Task: estimate the GGA-PBEsol result for NaO2I in C2/c.
Answer: hole effective mass (harmonic mean over directions) 2.830 mₑ and median optical excitation energy 4.506 eV

Task: estimate the HSE result for CrTeBr in C2/m, No. 12 (remark: doubtful).
Answer: hole effective mass (harmonic mean over directions) 0.549 mₑ